{"formula": "rhombohedral Ag1 Fe1 Li1 Ni3 O8", "sg": "R3m, #160", "xc": "MACE-MPA-0 (machine-learned potential)", "remark": "doubtful: the cell and its end members may not have kept one structure", "excess enthalpy over a mechanical mixture of R-3m Li2FeNi3O8 and R-3m Ag2FeNi3O8 [meV atom⁻¹]": 20.34}